a free-standing rock-salt (Fm-3m) ZnO(100) slab with 8 cation layers (2×2 cell, with 4 H2O taken up on each face per 36 Å² cell) was studied in r2SCAN+rVV10 (remark: this method missed its lab check), where its surface energy (mean of both faces, relative to the crystal and free H2O at 0 K) equals -0.55 J/m² and its binding energy per adsorbed H<sub>2</sub>O relative to the pristine film (negative for favorable binding) equals -0.927 eV. Within RPBE//r2SCAN+rVV10, the reaction Ga* + 3 F* + 3 HBr(g) → Ga vacancy + GaBr3(g) + 3 HF(g) at a top Ga atom (originally bonded to 6 F) on hexacoordinate site on the (01-12) face of GaF<sub>3</sub> (2.01 nm² cell) (remark: r2SCAN+rVV10 missed its lab check on which materials etch) is found to have a total reaction energy per atom removed of 0.55 eV. the reaction Rh(Cp)* → Rh(cyclo[CCHCHCHCH])* + H* on Si-terminated MnP-type RhSi(011) (axes b < a < c) precovered with 15.2 Si per nm² (1.58 nm² cell) was studied in r2SCAN+rVV10//rev-vdW-DF2 (remark: the same calculation in rev-vdW-DF2 missed its lab check on clean surfaces' barriers; the surface itself rearranges; it binds differently on the clean surface), where its difference in gas-referenced transition-state energy between the covered and clean surfaces (covered − clean) equals -0.59 eV. The Be–Hf complex (Be<sub>Al</sub>–Hf<sub>Al</sub>) in 2H-AlN (charge 0, atom: Hf with 5 N at 2.00 to 2.77 Å, part of the defect) was studied in PBEsol ΔSCF on r2SCAN geometries (remark: such values missed their lab check, which had only other elements; the frozen core may make Hf's shifts 10 to 20% too large), where its Hf 4f XPS chemical shift vs. Hf on the Al site (q = +1) equals -0.61 eV. A free-standing (110) nanofilm (thickness 1.16 nm) of Al2 Sc1 (space group Fd-3m, #227) (9 atomic layers, both faces Al-terminated, 300 K, current along [001]) was studied in RPBE on rescaled r2SCAN geometries (remark: not checked against measurements), where its ballistic conductance per unit width equals 5.47 G₀/nm, its ballistic conductance per unit cross-sectional area equals 0.362 ×10¹⁵ S/m², its conductance per unit cross section relative to bulk in the ballistic limit equals 0.692 and its σ/σ<sub>bulk</sub> (same constant τ) equals 0.430. Within PBEsol ΔSCF on r2SCAN+rVV10 geometries, a surface Si atom (bonded to 3 Ge, and to Si of the adsorbate; level with the adsorbate-free surface's top heavy atom) beside the adsorbed product of the step Si-H* + SiH2(NEt2)2 → Si-SiH2(NEt2)* + HNEt2 on Si<sub>0.5</sub>Ge<sub>0.5</sub>(100)-(2×1) with the dangling bond of every dimer atom saturated by one H (coverage 0.82 per nm²) (remark: its lab check passed, but had no case like this; one random arrangement of the alloy; the product may have lower forms) is found to have a Si 2p3/2 BE (vs. E<sub>vac</sub> of the adsorbate-free surface, one-point calibration to experiment) of 103.95 eV and a silicon 2p3/2 core-electron binding energy shift (ΔCEBE) from the same level in the substrate of -0.14 eV. one Br atom on free-standing graphene with a divacancy rebuilt as three pentagons and three heptagons was studied in r2SCAN+rVV10 (remark: r2SCAN+rVV10 missed the one such barrier measured; bonds of the sheet break open; the atom probably desorbs more easily than it passes), where its barrier height for translocation through the sheet starting from where it lands equals 8.67 eV. (0001) cleavage through a layer of substitutional Ni on Ru sites in Ru (space group P6<sub>3</sub>/mmc, #194) (3.95 Ni per nm² or 1 per 4 primitive cells of the plane, neutral cell, cut between atomic planes 2.13 Å apart) was studied in r2SCAN+rVV10 on r2SCAN geometries (remark: not checked against measurements), where its change in the work of rigid separation from the pure host value, per nickel atom equals -0.64 eV, its ideal cleavage strength (rigid separation, estimated at the opening where the r2SCAN stress peaks) equals 39.8 GPa and its relative change in peak traction compared with the pure crystal, estimated at the r2SCAN peak opening equals -5.3 %.